According to DFT (r2SCAN), nitratine (NaNO₃) [R-3c, No. 167] has a density of 2.32 g/cm³, an energy above competing phases of -249 meV/atom and a cohesive energy of 3.88 eV/atom. Experimentally, it has a density of 2.26 g/cm³ (trigonal, single crystal) and a cohesive energy of 1795.4 kJ/mol (enthalpy of atomisation at 298 K).
According to DFT (r2SCAN), NaPaF₆ (sodium protactinium fluoride) [Fm-3m, No. 225] has a volume of 21 Å³/atom.
At the DFT (r2SCAN) level, NaAu₂Si₂ (sodium gold silicide) [I4/mmm, No. 139] shows a density of 8.39 g/cm³, an energy above competing phases of 72 meV/atom, a cohesive energy of 3.61 eV/atom and a states at Fermi level of 0.35 per eV per atom.
According to r2SCAN+rVV10, LiSrVO4 [P21] has a net magnetic moment of 0.0 μB/atom.
According to DFT (PBE), Mn2SnO6 [P42/mnm] has a density of 5.73 g/cm³, an energy above competing phases of 57 meV/atom and a cohesive energy of 4.90 eV/atom.
According to r2SCAN+rVV10, Na2ZrGeSe4 [P2/m] has a formation energy of -1.2 eV/atom.
According to DFT (r2SCAN), CaEu₄N₃ (calcium europium nitride) [R-3m, No. 166] has a density of 6.49 g/cm³, an energy above competing phases of 8 meV/atom, a cohesive energy of 4.13 eV/atom and a states at Fermi level of 1.37 per eV per atom.
At the DFT (r2SCAN) level, intermetallic Zn₃Sn₇ [P-1, No. 2] shows a density of 5.92 g/cm³, an energy above competing phases of 37 meV/atom, a cohesive energy of 2.69 eV/atom and a states at Fermi level of 0.11 per eV per atom.
According to hybrid DFT (HSE06), Rb₂PbThF₈ (rubidium lead thorium fluoride) [Pm, No. 6] has a theoretical band gap of 6.6 eV.
At the hybrid DFT (HSE06) level, CsKGe₂I₆ [R3, No. 146] shows a theoretical band gap of 1.5 eV.
According to DFT (PBE), Sc₃PtO (scandium platinum oxide) [Pm-3m, No. 221] has a density of 7.06 g/cm³, an energy above competing phases of 50 meV/atom, a cohesive energy of 5.92 eV/atom and a states at Fermi level of 1.28 per eV per atom.
At the DFT (PBE) level, intermetallic LiMg₅Sn₃ [Imm2, No. 44] shows a net magnetic moment of 0.0 μB/atom.